Simulation summary

An H atom (of a hydroxyl; nearest O at 1.001 and 1.74 Å; its O has Ga at 1.88 Å (which has 4 O), In at 2.24 Å (6 O), Zn at 2.25 Å (5 O)) at interstitial H (charge +1; as a hydroxyl; nearest metals Ga at 2.3 Å, Ga at 2.7 Å, Zn at 2.7 Å, In at 2.8 Å and Zn at 3.0 Å) in amorphous InGaZnO4 generated with a cooling rate of 270 K/ps was studied in HSE06 on r2SCAN geometries (remark: such values missed their lab check, which had only other elements; a learned potential made the glass), where its electric quadrupole coupling constant C_Q of the ²H nucleus equals 0.195 MHz and its EFG tensor asymmetry equals 0.10.